When a (114)-oriented surface of Ni7Si (nickel silicide) (P4/mmm) is calculated with r²SCAN, the surface energy is 2.1 J/m2.

We ran r²SCAN on a (111)-oriented surface of A15 Nb3Pt and found that its surface energy is 2.6 J/m2.

We ran r²SCAN on a (01-12)-oriented surface of Zn2ScSbO6 (R3) (remark: may be polar) and found that its surface energy is 1.5 J/m2.

When a (010)-oriented surface of HfTaBC (Cmcm) is calculated with r²SCAN, the surface energy is 2.1 J/m2.

When a (001)-oriented surface of Sr3BSbN2 (Pnma) is calculated with r²SCAN+rVV10 (remark: perhaps lowered by a distortion), the surface energy is 0.8 J/m2.

We ran r²SCAN on a (12-30)-oriented surface of hafnium(IV) nitride (P63/m) and found that its surface energy is 1.5 J/m2.

When a (102)-oriented surface of CuAl3PN5 (P21) is calculated with r²SCAN+rVV10, the surface energy is 2.2 J/m2.

When a (112)-oriented surface of ThB2C2 (P4/mbm) is calculated with r²SCAN, the surface energy is 1.8 J/m2.

When the (011) surface of Li9MgIrPd7In6 (P2) is calculated with r²SCAN+rVV10, the surface energy is 1.2 J/m2.

When a (20-1)-oriented surface of CuGaTeS (Cc) is calculated with r²SCAN+rVV10, the surface energy is 0.6 J/m2.

We ran r²SCAN+rVV10 on a (110)-oriented surface of Ca2PbSnTe4 (calcium lead tin telluride) (P4/mmm) and found that its surface energy is 0.5 J/m2.

We ran r²SCAN on a (010)-oriented surface of Sr16Bi7PdSc7HfO48 (P-1) (remark: may be polar) and found that its surface energy is 1.3 J/m2.

We ran r²SCAN on the (10-12) surface of La2CuGa3 (P-6m2) and found that its surface energy is 1.0 J/m2.

We ran r²SCAN+rVV10 on a (201)-oriented surface of CdZn2BeTe4 (cadmium zinc beryllium telluride) (P-42m) and found that its surface energy is 0.5 J/m2.

We ran r²SCAN on a (20-23)-oriented surface of Sc-Re-Os compound Sc2Re3Os (P63/mmc) and found that its surface energy is 2.8 J/m2.

When a (10-11)-oriented surface of Be7Al2C2N4 (R-3c) is calculated with r²SCAN (remark: may be polar), the surface energy is 2.3 J/m2.

When the (001) surface of Mg3Pd4P (P4/nmm) is calculated with r²SCAN, the surface energy is 0.2 J/m2.

We ran r²SCAN+rVV10 on a (010)-oriented surface of Y4PoTe5 (Fdd2) and found that its surface energy is 0.5 J/m2.

When the (211) surface of B2 CoAl (Pm-3m) is calculated with r²SCAN, the surface energy is 2.7 J/m2.

We ran r²SCAN on a (11-20)-oriented surface of beryllium selenide (P63/mmc) and found that its surface energy is 0.1 J/m2.

We ran r²SCAN on a (01-18)-oriented surface of KSiF5 (R3m) and found that its surface energy is 0.1 J/m2.

We ran r²SCAN+rVV10 on a (10-1)-oriented surface of CsW3S7 (cesium tungsten sulfide) (C2) (remark: perhaps lowered by a distortion) and found that its surface energy is 0.7 J/m2.

We ran r²SCAN on the (011) surface of Ag8Ru8O27 (Pm) and found that its surface energy is 0.7 J/m2.

We ran r²SCAN on a (113)-oriented surface of TiAl2Si (titanium aluminum silicide) (P42/mmc) and found that its surface energy is 1.5 J/m2.